DFT results

Compound; System; Functional; Remark; Result
I-covered Si(100) at 1.7 I atoms/nm², starting from the clean p(2×2) buckled-dimer surface; reaction 1/2 I2(g) → I(surface), cell area 1.18 nm²; RPBE//r2SCAN+rVV10; r2SCAN+rVV10 missed its lab check on metals; ΔE_r averaged over coverage from 0 to this value -1.55 eV
surface formed by adsorbing HF on bare rutile GeO2(110) at an areal density of 3.7 nm⁻²; reaction HF(g) → HF(surface, split or whole), cell area 1.07 nm²; r2SCAN+rVV10; "not checked against measurements; sensitive to the slab's thickness"; "ΔE_r averaged over coverage from 0 to this value -1.79 eV; average reaction energy from 2.8 per nm² to this coverage -1.46 eV"
Au(100) surface carrying 8.9 adsorbed iodine atoms per nm², with no termination before adsorption; reaction 1/2 I2(g) → I(surface), cell area 1.34 nm²; r2SCAN+rVV10; "this method missed its lab check; a rebuilt layer, which a real surface needn't reach"; "ΔE_r averaged over coverage from 0 to this value -0.99 eV; average reaction energy from 5.9 per nm² to this coverage -0.08 eV"
initially bare ZrN(100), after adsorbing 2.4 H per nm²; reaction H(g) → H(surface), 0.84 nm² cell; r2SCAN+rVV10; not checked against measurements; ΔE_r averaged over coverage from 0 to this value -2.56 eV
Ir(100) surface carrying 3.4 adsorbed iodine atoms per nm², with no termination before adsorption; reaction HI(g) → I(surface) + 1/2 H2(g), cell area 1.18 nm²; RPBE//r2SCAN+rVV10; r2SCAN+rVV10 missed its lab check; ΔE_r averaged over coverage from 0 to this value -1.64 eV
initially bare anatase TiO2(001), after replacing 5.5 O per nm² by 2 F each; reaction O(surface) + F2(g) → 2 F(surface) + 1/2 O2(g), 1.28 nm² cell; RPBE//r2SCAN+rVV10; "not checked against measurements; the starting surface has a lower form"; ΔE_r averaged over coverage from 0 to this value -4.53 eV
diamond(111), with one H on each top C atom, after replacing 9.1 H per nm² by F; reaction H(surface) + HF(g) → F(surface) + H2(g), 0.88 nm² cell; RPBE//r2SCAN+rVV10; r2SCAN+rVV10 missed its lab check on metals; "ΔE_r averaged over coverage from 0 to this value 1.05 eV; average reaction energy from 4.6 per nm² to this coverage 1.22 eV"
initially bare Si0.5Ge0.5(100), with buckled dimers (p(2×2)), after adsorbing 19.6 O per nm²; reaction O(g) → O(surface), 1.23 nm² cell; RPBE//r2SCAN+rVV10; "r2SCAN+rVV10 missed its lab check on metals; a rebuilt layer, which a real surface needn't reach; one random arrangement of the alloy"; ΔE_r averaged over coverage from 0 to this value -6.35 eV
β-Si3N4(10-10) with 4.5 NH2 and 4.5 NH per nm², after replacing 0.8 NH2 per nm² by Br; reaction NH2(surface) + HBr(g) → Br(surface) + NH3(g), cell area 1.32 nm²; HSE06//r2SCAN+rVV10; not checked against measurements; ΔE_r averaged over coverage from 0 to this value -0.22 eV
bare InP(110) following bromine adsorption, 1.4 × 10¹⁴ cm⁻² Br added; reaction Br(g) → Br(surface), cell area 1.47 nm²; HSE06//r2SCAN+rVV10; r2SCAN+rVV10 missed its lab check on metals; ΔE_r averaged over coverage from 0 to this value -2.38 eV
I-covered 4H-SiC(11-20) (bare starting surface, 7.5 I nm⁻²); reaction I(g) → I(surface), cell area 1.07 nm²; RPBE//r2SCAN+rVV10; r2SCAN+rVV10 missed its lab check on metals; ΔE_r averaged over coverage from 0 to this value -1.50 eV
Ge(100) 2×1 with both atoms of every dimer bearing one Cl, and F in place of 0.8 Cl per nm²; reaction Cl(surface) + 1/2 F2(g) → F(surface) + 1/2 Cl2(g), cell area 1.28 nm²; RPBE//r2SCAN+rVV10; r2SCAN+rVV10 missed its lab check on metals; ΔE_r averaged over coverage from 0 to this value -1.52 eV